Calculated properties

HSE12s gives hexagonal RuIr₂Co₉ in P-6m2 (remark: doubtful: the cells may be in different spin or electronic states, so their differences needn't come from the stated change) a D(E) averaged from about 0.4 eV below to about 0.4 eV above E_F of 0.341 states/eV per atom and a spin polarization near E_F of -10.86 %.
HSE06 predicts that tetragonal Sn₅Ge₇ in P-4m2 has a D(E) averaged from about 0.4 eV below to about 0.4 eV above E_F of 0.051 states/eV per atom.